First-principles data

the Bethe-Salpeter equation (on r2SCAN's bands) gives LiB3O5 in C2 a BSE binding energy of the lowest singlet exciton of 1.118 eV, an E(first bright exciton) − E(S1) of 0.000 meV, a total oscillator strength per unit volume of the lowest-energy bright exciton of 0.54 per nm³, an oscillator strength of the first bright exciton along its strongest polarization direction of 1.6 per nm³ and a singlet–triplet exchange splitting of the lowest exciton of 119.0 meV.
PBE+MBD-FI predicts that NbClF3 in C2/m (scheme: MBD-FI, parts: chains) has a V_atom (PBE+MBD-FI) of 17.76 Å3/atom and a binding energy of chains in PBE+MBD-FI of 108 meV/Å.
r2SCAN gives CsRbInGa2 in I4/mmm a bulk modulus K of 18 GPa.
r2SCAN predicts that La5P2S3 in I4/mmm has a calculated density of 5.35 g/cm^3, an energy above the lowest-energy combination of other phases of 9 meV per atom, a cohesive energy Ec of 5.76 eV per atom and a DOS at EF of 0.39 per eV per atom.
r2SCAN gives RbBF4 in P4/nbm a formation energy per atom of -3.2 eV per atom. In experiments on RbBF4 (Pnma), the formation enthalpy is -1880 kJ/mol.
r2SCAN+rVV10 predicts that Hg3Ga4Se9 in C2 has a calculated density of 6.46 g/cm^3, an energy above the lowest-energy combination of other phases of 12 meV per atom and a cohesive energy Ec of 2.96 eV per atom.
PBE+U gives Ni7O8 in Fm-3m (remark: without LO-TO splitting) a highest Γ-point phonon frequency of 558 cm-1.
r2SCAN, of the electrons alone, at long wavelengths gives AlPO4 in C222 a refractive index n of 1.300 and a birefringence of 0.015. In experiments on AlPO4 (berlinite, P3121), the refractive index is 1.524 (mean of ordinary and extraordinary indices, wavelength not clearly stated).